First-principles data

## Ca2SnO4 (dicalcium stannate) [Pbam, no. 55], point defect Ir_Sn, site fraction 1/4
DFT-HSE06 results
calculated gap between filled and empty levels: 1.826 eV
net spin moment of the cell: 1 μB
largest spin moment on one atom: 0.602 μB

## Li2MgCoF6 [R3, no. 146]
rVV10+U results
calculated band gap: 5.1 eV

## HfVF6 [Fm-3m]
LDA+U results
largest spin moment on one atom: 2.249 μB

## Au2Ag8Zn [C2/m], (001) surface, 12.3 Å film
r2SCAN+SOC results
density of states within about 0.2 eV of the Fermi level: 0.269 states/eV per atom

## stannite Cu2CdSnS4 [I-42m], Hg substituting for Cu, 1 in 8
DFT-HSE06 results
calculated widest gap near the Fermi level: 0.790 eV
calculated gap between filled and empty levels: 0.000 eV
measured: undoped Cu2CdSnS4 (tetragonal, I-42m): band gap 1.4 eV

## zircon-type scandium orthovanadate [I4_1/amd, no. 141], point defect Re_Sc, site fraction 1/6
r2SCAN+rVV10 results
net spin moment of the cell: 2 μB

## RbZn4P3 [R-3m, no. 166], point defect S_P (4-fold site), site fraction 1/12
DFT-HSE06 results
calculated gap between filled and empty levels: 0.000 eV

## Ca2Al2O5 (C2A) [Fmmm, no. 69], point defect Ga_Al (4-fold site), site fraction 1/8
PET-OMat-S (machine-learned potential) results
substitution energy: 2.8 eV

## La8Sn5Te [I-4, no. 82], neutral point defect Vac_Sn (site 2 of 2), supercell of 28 atoms
DFT (LDA) results
density of states within about 0.4 eV of the Fermi level: 0.934 states/eV per atom

## Pt4SSe4Te3 [P1, no. 1], point defect Sb_Pt (next to 1 S, 1 Se and 4 Te), site fraction 1/8
r2SCAN+rVV10 results
density of states within about 0.4 eV of the Fermi level: 0.229 states/eV per atom

## Mg6YAg4 [P-6m2, no. 187], neutral point defect Vac_Ag (9-fold site), supercell of 33 atoms
DFT (LDA) results
density of states within about 0.4 eV of the Fermi level: 0.446 states/eV per atom

## AlGaGe2S6 [P312, no. 149]
mBJ results
median energy of the optical transitions: 6.578 eV

## IrNi2Ge [P4/mmm, no. 123], point defect Ru_Ir, site fraction 1/8
DFT-r2SCAN results
density of states within about 0.4 eV of the Fermi level: 0.825 states/eV per atom

## Hf4AuZnN2 [P-6m2], (11-20) surface, 6.4 Å film
r2SCAN+SOC results
work function: 3.4 eV

## CdZn4Se2Te3 [Cm, no. 8], point defect Sb_Te (next to 3 Cd and 1 Zn), site fraction 1/9
SOGGA results
remark: doubtful: it includes the strain energy of another functional's geometry
substitution energy: 1.3 eV

## CaSnO3 (calcium metastannate) [R-3, no. 148], point defect Fe_Sn, site fraction 1/8
mBEEF results
remark: doubtful: it includes the strain energy of another functional's geometry
substitution energy: 2.5 eV

## Hf2MnIr [P4/mmm], (110) surface, 11.2 Å film
DFT-PBEsol results
net moment: 0.2 μB/atom

## Ru2GeSi(100) surface [P2_1, no. 4], 9.5-Å-thick slab
DFT-r2SCAN results
work function: 4.6 eV

## Ti6NO2 [P-31m], neutral O vacancy, 27-atom cell, from the pure elements
BLYP results
remark: doubtful: it includes the strain energy of another functional's geometry
defect formation energy: 5.7 eV

## K2NiBr5 [I4mm], neutral H interstitial, 32-atom cell
vdW-DF2 results
net spin moment of the cell: 3 μB
largest spin moment on one atom: 0.574 μB

## Ru3Co5Ni2 [Cm, no. 8]
DFT-PBEsol results
density: 10.50 g/cm³
mean distance to the nearest neighbour: 2.453 Å
lattice constant a: 15.43 Å
lattice constant b: 2.561 Å
lattice constant c: 5.961 Å
β of the conventional cell: 106.2 °

## Ta2MoN3(10-10) surface [P-62m, no. 189], 13.4-Å-thick slab
DFT-PBEsol results
surface energy: 3.0 J/m2

## Sc5RhAu4(110) surface [P4/mmm, no. 123], 9.4-Å-thick slab
r2SCAN+SOC results
remark: doubtful
density of states within about 0.2 eV of the Fermi level: 0.690 states/eV per atom

## In7P3As4 [Imm2], neutral P-on-As antisite (site 2 of 2), 28-atom cell
DFT-r2SCAN results
mean outward shift of the defect site's first shell of neighbours: -0.060 Å
largest shift of a host atom: 0.070 Å